crystal; symmetry; case; theory; remark; result
bixbyite In2O3; Ia-3; Mg on In's site next to a vacancy of In, on the In site with 6 O neighbours at a mean 2.18 Å and the In site with 6 O neighbours at a mean 2.19 Å, net spin 3 μB at charge +1 and 2 μB at charge 0; DFT-r2SCAN; "the same atoms are lower as another defect; such values missed their lab check"; full width at half maximum of the emission band at 0 K for electron capture at charge +1 0.34 eV
tetragonal (P42/nmc) HfO2 with Sr on 3.12% of the cation sites, compensating vacancies on 1.56% of the O sites and uncompensated vacancies on 1.56% of the O sites; -; stress-free, one quasi-random Hf31SrO62 cell; DFT (LDA); "not checked against measurements; the tetragonal cell is distorted, and is tetragonal only on average"; average high-frequency dielectric constant ε∞ 5.33
RhCl(CO)2* decomposition to Rh(CO)2* + Cl* over Al/Rh-terminated RhAl(110) with 15.8 atoms/nm² of predeposited rhodium; -; simulation cell of 1.01 nm² in the surface plane; harmonic transition-state theory on rev-vdW-DF2; "this method missed its lab check on clean surfaces' barriers; the surface itself rearranges; may be too fast, as any rise to the separated fragments isn't counted"; "log10(kf/s⁻¹) at 200 °C 12.2; log10(kf/s⁻¹) at 300 °C 12.2; log10(kf/s⁻¹) at 400 °C 12.2"
clean β-Ga2O3(010); -; ordered monolayer of the phosphonic acid C6H7O3P (R-PO(OH)2 → RPO3H* + H*, R = phenyl, H* on a surface anion), grafting density 2.91 molecules/nm², 2 per simulation cell; rev-vdW-DF2; "not checked against measurements; the uncoated surface has a lower, rebuilt form; protons moved, so the layer isn't quite the equation's product; includes a rearrangement of the surface"; "SAM formation energy per molecule vs the unfunctionalized surface and gas-phase precursor (negative if exothermic) -4.02 eV; area-normalised energy of reaction between the uncoated substrate and the vapour (negative when exothermic) -11.7 eV/nm²"
rhombohedral LAO; R-3c; Fe replacing Al (FeAl), μ_tot(q = +2) = 3 μB, μ_tot(q = +1) = 2 μB; HISS; "the spin is unsure; this method missed its lab check"; "ε(2+/1+) − Ev 0.90 eV; Ec − ε(2+/1+) 5.26 eV"
clean Au(111); -; ordered monolayer of the sulfonic acid C6H6O3S (R-SO3H → RSO3* + ½ H2, R = phenyl), grafting density 4.58 molecules/nm², 2 per simulation cell; optB88-vdW on rev-vdW-DF2 geometries; "not checked against measurements; without the herringbone reconstruction"; SAM formation energy per molecule vs the unfunctionalized surface and gas-phase precursor (negative if exothermic) -0.75 eV
third transition state of the Si-Ge bond rupture mechanism in the wet etching of SiGe by aqueous NH2O⁻ (cluster model SiH(OH)2-GeH3); -; "3 further explicit waters, etchant at 1 mol/L, associative path; at this point: H transfer"; B3LYP-D4/C-PCM; -; "Si-Ge bond distance (bond to the leaving group) 4.188 angstrom; imag. freq. (abs. value) 1378 cm⁻¹"
t-hafnia; -; vanadium replacing Hf; DFT-HSE06; this charge state isn't settled; "closest vanadium–oxygen distance, charge state -2 2.13 angstrom; vanadium displacement from the lattice site in the -2 charge state 0.30 angstrom; closest vanadium–oxygen distance, charge state -3 2.04 angstrom; vanadium displacement from the lattice site in the -3 charge state 0.26 angstrom; closest vanadium–oxygen distance, charge state -4 2.04 angstrom; vanadium displacement from the lattice site in the -4 charge state 0.88 angstrom"
germanium-I; -; Ru on a lattice site (RuGe), at the measured lattice, charge -1, spin 1/2, about C3v symmetry, nucleus: Ge with 1 Ru at 2.37 Å and 3 Ge at 2.45 Å, 2.37 Å from the atom with the most spin; DFT-HSE06; "sensitive to the k-mesh; rough, as it's sensitive to the k-mesh; the isotropic part lacks core polarization"; "a_iso(⁷³Ge) -45.5 MHz; ⁷³Ge anisotropic hf coupling A_aniso (A∥ = A_iso + 2A_aniso) -2.10 MHz"
one strontium atom on an unsupported 1H-phase MoTe2 monolayer with one tellurium vacancy on the upper side; -; -; r2SCAN+rVV10; this method missed its lab check; "Eb at the lowest-energy site, relative to the free atom (positive = bound) 4.10 eV; saddle-point energy for permeation relative to the free atom 0.56 eV; adsorption energy at the most stable site relative to bulk Sr, negative if more stable than the bulk -2.12 eV; ΔETS for passing through the sheet (ref. bulk Sr) 2.54 eV; lowest-energy-site energy with respect to an adatom on the pristine monolayer -2.68 eV; transition-state energy for passing through the sheet, relative to an adatom on the pristine sheet 1.98 eV"
4H-SiC; P63mc; Ga on Si's site next to Ti on Si's site, 4H polytype, charge 0, spin 1/2, on the hexagonal site of Si and the quasi-cubic site of Si, about Cs symmetry, nucleus: Si with 4 C at 1.86 to 1.89 Å, 1.86 Å from the atom with the most spin, mean of 2 alike; r2SCAN on HSE06 geometries; probably depends on the cell's size; Voronoi spin population of the atom 0.000 electrons
Rh(CH2CHCH2)3* → Rh(CH2CHCH2)2(CH2CHCH)* + H* on Rh(211) precovered with 11.2 H/nm²; -; simulation cell of 1.78 nm² in the surface plane; harmonic transition-state theory on RPBE//rev-vdW-DF2; "any barrier to entering the layer is left out; only an estimate, as no saddle converged; may be too fast, as any rise to the separated fragments isn't counted"; log10 of the reactive sticking coefficient at 300 °C, neglecting site blocking by the layer -11.5